crystal, symmetry, case, method, remark, result
"indium zinc oxide (amorphous, 5 In per 1 Zn)", -, "O atom (bonded to 3 In and 1 Zn; 3.60 Å from the defect) at an O vacancy (charge 0; the missing O was bonded to 1 In and 2 Zn; nearest metals Zn at 1.6 Å, Zn at 1.6 Å, In at 1.8 Å, In at 3.1 Å and In at 3.6 Å)", DFT (r2SCAN), not checked against measurements; a learned potential made the glass; with the core hole its sign may differ, "ΔEB(O 1s, initial state) with respect to the pristine-film O average 0.37 eV; change in the atom's initial-state O 1s binding energy on introducing the defect 0.01 eV"
a-InGaZnO4 terminated by OH at an areal density of 6.9 nm⁻², -, "band of the O-H stretch of weakly hydrogen-bonded OH bonded to Ga (one mode per cell) at the reacting site before the step O-H* + Si(OEt)4 → O-Si(OEt)3* + EtOH, 1.2 nm² cell", DFT (PBEsol), "one small patch, and a learned potential made the glass", average length of the bonds undergoing the stretching vibration 0.985 angstrom
baddeleyite-type HfO2, -, "Sc_Hf-Li_i, charge +1, spin 1/2, about C1 symmetry, nucleus: O with 3 Hf at 2.04 to 2.16 Å, 2.73 Å from the atom with the most spin", r²SCAN on HSE06 geometries, "the sign means little, as η is near 1", oxygen-17 quadrupole coupling constant (QCC) 1.15 MHz
hydroxyl-covered hexagonal La2O3(0001) bearing 10.0 OH groups per square nanometer, -, "Hf atom (in C7H12HfNO; bonded to O, N and 5 C, and to 3 O of the surface) of the adsorbed product of the step O-Hf(C5H5)(NMe2)2* + H2O → O-Hf(C5H5)(NMe2)(OH)* + HNMe2 (earlier: HfCp(NMe2)3 binds at O-H and loses NMe2 as HNMe2), coverage 0.83 per nm²", r²SCAN ΔSCF on r²SCAN+rVV10 geometries, "its lab check passed, but had no case like this; one of several forms of this termination; the surface is metastable, as it has a lower form; its calibration, in a metal, may not carry over; the product may have lower forms; a little less sure, as it converged slowly; less sure for a transition metal in a compound", BE(Hf 4f7/2) relative to E_vac of the surface prior to adsorption (single-line experimental calibration) 19.74 eV
gaseous In(OMe)2, -, name: dimethoxoindium, G0W0@ωB97X-D3(BJ)//ωB97X-D3(BJ), not checked against measurements, "vertical ionization energy from occupied level 13 (counted from the HOMO, degenerate levels as one) 21.7 eV; vertical ionization energy from occupied level 14 (counted from the HOMO, degenerate levels as one) 24.7 eV; vertical ionization energy from occupied level 15 (counted from the HOMO, degenerate levels as one) 29.8 eV"
antiferrodistortive SrTiO3, -, "Pd_Ti defect, net spin 0 μB at charge 0 and 1 μB at charge -1", HISS + one-dimensional multiphonon theory with HSE06 coupling, "depends on the cell's size; may include a distortion of the host itself; other routes probably dominate; such values missed their lab check badly, and real capture can be far faster", "direct multiphonon hole capture cross-section at 300 K, charge state -1 1.4e-19 cm²"
Ge(110) covered by 1 ML H (one per top Ge atom), -, "etch step (*Ge)GeH3 + H(g) → *Ge• + GeH4(g) (H• breaking the last Ge-Ge back bond; once the site has reacted with 2 H2), 1.36 nm² cell", HSE06-D3(BJ)//r²SCAN+rVV10, this method missed its lab check on barriers; no saddle was found; semilocal DFT tends to lower or remove radicals' barriers, overall barrier including desorption (largest rise from any state to a later one) 0.37 eV
"hydroxylated wurtzite ZnO(0001), with 5.6 bridging OH per nm²", -, "surface Zn atom (bonded to 3 O, and to N of the adsorbate; 1.2 Å below the adsorbate-free surface's top heavy atom; one of 2 alike) beside intact adsorbed SiMe2(NMe2)2, coverage 0.92 per nm²", r²SCAN+rVV10, the slab has an unscreened polarization field; a bond of the surface opens, min. Zn-O bond distance 1.96 angstrom; maximum bond distance r_max(Zn–O) 2.00 angstrom; zinc–nitrogen bond distance to the adsorbate 2.11 angstrom
dmap(ads) + CH3CH2OH(ads) → Hdmap(ads) + CH3CH2O(ads) on Cu(111), -, "Hdmap: 1-dimethylamino-2-propanol, dmap: 1-dimethylamino-2-propoxide", rev-vdW-DF2, -, "d(O–H) at the transition state for the bond being cleaved 1.35 angstrom; TS O···H distance (bond formation) 1.10 angstrom; absolute value of the transition-state imaginary frequency, frozen slab 13 cm⁻¹; net QTAIM charge on the adsorbate in the transition state -0.56 e; ZPE(TS) − ZPE(reactant state) -0.06 eV"
"indium gallium oxide (amorphous, 1 In per 2 Ga)", -, "Ga atom (bonded to 5 O; 2.76 Å from the defect) at an O vacancy with one H 2.7 Å away (charge -1; as H on metal; the missing O was bonded to 1 In and 2 Ga; the metals nearest to the vacant site are Ga at 0.8 Å, In at 2.3 Å, Ga at 2.8 Å, Ga at 3.2 Å and Ga at 3.5 Å)", HSE06 on r²SCAN geometries, "such values missed their lab check; a learned potential made the glass; metals trap two of the electrons, and in HSE06 such forms are almost never as stable as charge +1", nuclear quadrupole coupling constant C_Q of ⁷¹Ga -24.6 MHz
"amorphous mixed oxide of indium, gallium and zinc in the atomic proportions 3:1:1", -, "In atom (bonded to 6 O; 3.38 Å from the defect) at interstitial H (charge -1; as a hydroxyl; nearest metals In at 2.6 Å, Zn at 2.8 Å, In at 2.8 Å, In at 2.9 Å and In at 3.0 Å)", LAK on r²SCAN geometries, "such values missed their lab check, which had only other elements; a learned potential made the glass; it may ionize in a larger cell; metals trap two of the electrons, and in HSE06 such forms are almost never as stable as charge +1; includes a lasting rearrangement of the glass", ¹¹⁵In quadrupolar coupling constant C_Q -205 MHz
monoclinic ZrO2, -, "La_Zr defect, net spin 2 μB at charge +1 and 1 μB at charge 0", DFT (r2SCAN), the same atoms are lower as another defect; one charge would lose its carrier to a band; the host itself traps this carrier about as well; this method missed its lab check, charge-state transition level (+1/0) referenced to the VBM -0.12 eV; charge-state transition level (+1/0) under the CBM 4.27 eV
SiH2Cl2* → SiHCl2* + H* on Co/Si-terminated CoSi(100) with 3.4 preadsorbed CH2CHCH2 per nm², -, 1.17 nm² cell, r²SCAN+rVV10//rev-vdW-DF2, "the same calculation in rev-vdW-DF2 missed its lab check on clean surfaces' barriers; the layer rearranges into a higher form than its reference, and a lower one may exist; the slab's lower magnetic state isn't used", "reverse Ea relative to isolated adsorbed products 0.41 eV; apparent activation barrier, referenced to the gas-phase reactant -1.13 eV; ΔΔE_TS (covered − clean, each vs. gas phase) 0.41 eV"
Si, P6_3/mmc, "hexagonal-diamond structure, in tension along [10-10], other stresses relaxed", RPBE, not checked against measurements, nominal tensile strain at the stress maximum 22.5 %
HfZrO4 (hafnium zirconium oxide), Pc, "Ta_Hf-Y_Zr, an ordered alloy, in its lowest form at each charge", hybrid DFT (HSE06), the supercell may bias an open shell's anisotropy; not checked against measurements, "change in defect formation energy at -1.5% volumetric strain under hydrostatic deformation, charge state -1, Fermi level at the VBM 107 meV; change in defect formation energy at +1.5% volumetric strain under hydrostatic deformation, charge state -1, Fermi level at the VBM -97 meV; formation energy at -2% (001) biaxial strain relative to the unstrained crystal, charge state -1, Fermi level at the valence band maximum 144 meV; formation energy at +2% (001) biaxial strain relative to the unstrained crystal, charge state -1, Fermi level at the valence band maximum -131 meV; formation energy relative to the unstrained crystal at -1% strain under [100] uniaxial stress, charge -1, Fermi energy at the valence band edge -14 meV; formation energy relative to the unstrained crystal at +1% strain under [100] uniaxial stress, charge -1, Fermi energy at the valence band edge 14 meV"
"hydroxylated bixbyite Y2O3(111), with 3.1 bridging OH per nm²", -, "C atom (in C5H7O2; bonded to O and 2 C; one of 2 alike) of reacted acetylacetone (enol) (split into C5H7O2 (on Y) and H (on O)), coverage 0.52 per nm²", r²SCAN+rVV10, other products may be lower, length of the C–O bond 1.27 angstrom; minimum C–C bond length 1.40 angstrom; d_max(C–C) 1.51 angstrom; vertical position with respect to the top non-H surface atom prior to adsorption 1.4 angstrom
"CoSi2(111) without adsorbates, its outer trilayer consisting of one Co plane between two Si planes", -, "N atom (bonded to 2 C and Ta; N-C 1.46 Å, N-Ta 2.04 Å; one of 3 alike) of intact adsorbed Ta(NMe2)5, coverage 0.91 per nm²", RPBE ΔSCF on r²SCAN+rVV10 geometries, "not checked against measurements; at best metastable, as a reacted form is lower; the hole is probably overscreened in this small cell", "core-level N 1s binding-energy shift (relative to N bonded to 2 C and Ta in gaseous Ta(NMe2)5, a mean over 5 such atoms, after adding the adsorbate-free surface's work function) 0.42 eV"
α-AlF3(01-12) at the pentacoordinated surface site, -, "ligand transfer F* + BCl3 → Cl* + BFCl2, which hands Cl to a top Al atom (originally bonded to 5 F), 1.92 nm² cell", rev-vdW-DF2//r²SCAN+rVV10, not checked against measurements; the ligand ends on another atom, reaction energy from the most strongly bound state found to the separated products 0.94 eV
OH on AlN(0001) with 0.75 F per top Al atom, -, "coverage 1.00 per nm², intact", r²SCAN+rVV10, not checked against measurements; the slab has an unscreened polarization field; a bond of the surface opens, ΔE_ads (negative means binding) -2.55 eV
single PbSe sheet adopting the SnS crystal structure, -, relaxed from a polar start, DFT (LDA), not checked against measurements; it has no polar well, lattice constant along the armchair direction 4.284 angstrom; zigzag lattice parameter azz 4.284 angstrom; thickness measured from the bottom atomic plane to the top atomic plane 2.80 angstrom; armchair component of the polar cation displacement 0.000 angstrom
aqueous oxidation of the Si-Si bond of SiH(OSiH3)(SiH3)-SiH3 (a cluster model of silicon's native oxide) by ClO⁻, -, "3 further explicit waters, etchant at 1 mol/L, one-step oxidation", LC-ωPBE-D3(BJ)/SMD//B3LYP-D4, "this method missed its lab check; only the oxidant's O transfer was searched, and its Cl transfer may be much faster", Gibbs energy of activation at 25 °C taken as the largest increase from the reactants or any preceding minimum 51.8 kJ mol⁻¹; log10 of the per-bond transition state theory rate in s⁻¹ at 25 °C in 1 M etchant 3.7
gaseous CH2SiMe3, -, name: trimethylsilylmethyl radical, G0W0@ωB97X-D3(BJ)//ωB97X-D3(BJ), not checked against measurements, "vertical ionization energy from occupied level 7 (counted from the HOMO, degenerate levels as one) 14.3 eV; vertical ionization energy from occupied level 8 (counted from the HOMO, degenerate levels as one) 14.7 eV; vertical ionization energy from occupied level 9 (counted from the HOMO, degenerate levels as one) 15.8 eV; vertical ionization energy from occupied level 10 (counted from the HOMO, degenerate levels as one) 20.8 eV; vertical ionization energy from occupied level 11 (counted from the HOMO, degenerate levels as one) 22.0 eV; vertical ionization energy from occupied level 12 (counted from the HOMO, degenerate levels as one) 23.1 eV"
bare (100) face of TiN, -, "C atom (in C4H10Al; bonded to 3 H and C; one of 2 alike) of the adsorbed product of the step AlEt3 → AlEt2* + Et*, coverage 0.86 per nm²", RPBE ΔSCF on r²SCAN+rVV10 geometries, not checked against measurements; the product may have lower forms; the hole is probably overscreened in this small cell, "core-level C 1s binding-energy shift (relative to C bonded to 3 H and C in gaseous AlEt3, after adding the adsorbate-free surface's work function) -2.26 eV"
reaction of the F⁻ anion with the silicon nitride model compound Si(NH2)2(OH)-NHSiH3 to break the Si–N bond under aqueous conditions, -, "1 further explicit water, etchant at 1 mol/L, associative path", DLPNO-CCSD(T)/CBS//B3LYP-D4 plus ωB97M-V/SMD solvation, "this method missed its lab check; with so few waters the separated reactants lie too high, so the etchant seems too reactive", "Gibbs free energy of the reactant complex relative to the separated reactants at 25 °C -2.0 kJ mol⁻¹; free energy of the Si–F bond-forming transition state TS1 relative to the isolated reactants at 25 °C 23.8 kJ mol⁻¹; Gibbs energy change from the separated reactants to the first intermediate (adduct) at 25 °C 4.2 kJ mol⁻¹; ΔG of TS2 vs. separated reactants (H transfer, 25 °C) 44.7 kJ mol⁻¹; relative Gibbs energy of the adduct INT2 (25 °C, separated reactants as zero) 45.1 kJ mol⁻¹; ΔGPC relative to isolated reactants (T = 25 °C) -12.8 kJ mol⁻¹"
"gallium zinc oxide (amorphous, 5 Ga per 1 Zn)", -, "O atom (bonded to 2 Ga and 1 Zn; 3.14 Å from the defect) at an O vacancy (charge 0; the missing O was bonded to 3 Ga; nearest metals Ga at 1.6 Å, Ga at 1.6 Å, Ga at 2.9 Å, Zn at 3.7 Å and Ga at 3.7 Å)", HSE06 on r²SCAN geometries, such values missed their lab check; a learned potential made the glass, ¹⁷O C_Q 6.08 MHz
quartz-type GeO2, -, "Pd_i defect, in the growth that favours it most, with chemical potentials relative to the elements of 0 eV for Pd", r²SCAN with HSE06 band edges, a lower state may be missing; an unsure finite-size correction; not checked against measurements, ΔEf(q = +4) with the Fermi energy at the VBM -3.45 eV; ΔEf(q = +3) with the Fermi energy at the VBM -3.82 eV; ΔEf(q = +2) with the Fermi energy at the VBM -2.75 eV
Ru(Me-amd)2(CO)2 adsorbed on Ru(0001) precovered with 4.4 C2H5 per nm², -, "1.59 nm² cell, Me-amd: N,N'-dimethylacetamidinate", RPBE//rev-vdW-DF2, "the same calculation in rev-vdW-DF2 missed its lab check on clean surfaces; the layer rearranges into a higher form than its reference, and a lower one may exist; the search may have missed a lower arrangement of the layer; it binds differently on the clean surface", shift in adsorption energy vs. the clean surface (positive if weaker) 3.49 eV
"amorphous mixed oxide of indium, gallium and zinc in the atomic proportions 2:1:2", -, "Zn atom (bonded to 5 O; to 4 O without the defect; 2.52 Å from the defect) at interstitial H (charge +1; as a hydroxyl; nearest metals Zn at 2.4 Å, Zn at 2.5 Å, Zn at 2.5 Å, In at 2.6 Å and In at 3.0 Å)", HSE06 on r²SCAN geometries, such values missed their lab check; a learned potential made the glass; includes a lasting rearrangement of the glass, zinc-67 quadrupolar coupling C_Q -12.8 MHz
(001)-oriented anatase-phase TiO2 with HCl adsorbed on its previously bare surface at an areal density of 7.0 nm⁻², -, "removal of one surface atom as TiCl4(g), 1.28 nm² cell", HSE06//r²SCAN+rVV10, "not checked against measurements; a rebuilt layer, which a real surface needn't reach; an upper bound; the starting surface has a lower form", "minimum removal energy over the sites sampled, any ligands coming from the surface 2.00 eV"
bare Pt(111), -, "C atom (in C11H10Co2O5; bonded to O and Co; C-O 1.14 Å, C-Co 1.75 Å) of the adsorbed product of the step CCTBA → CO* + C11H10Co2O5* (CCTBA dissociates at its Co-C bond), coverage 0.94 per nm²", r²SCAN ΔSCF on r²SCAN+rVV10 geometries, "its lab check passed, but had no case like this; the program warned about the relaxation's electronic state; the product may have lower forms", "C 1s binding energy (referenced to the Fermi level, calibrated to one measured line) 285.80 eV"
bare (110)-oriented tungsten surface, -, "surface W atom (bonded to 10 W, and to In of the adsorbate; level with the adsorbate-free surface's top heavy atom; one of 3 alike) beside reacted InCl3 (split into In (on W) and 3 × Cl (on W)), coverage 0.88 per nm²", r²SCAN on r²SCAN+rVV10 geometries, other products may be lower, "ground-state Bader charge of W -0.07 e; W Bader charge (core-hole state, incl. hole charge) -0.68 e; difference between the highest and lowest initial-state W 4f7/2 shifts of like atoms 0.16 eV"
product complex of the gas-phase ligand exchange AlHCl2 + AlH3 → AlH2Cl + AlH2Cl, -, singlet, PW6B95-D3(BJ)//ωB97X-D3(BJ), not checked against measurements, H − H(separated reactants) at 298 K -130.8 kJ mol⁻¹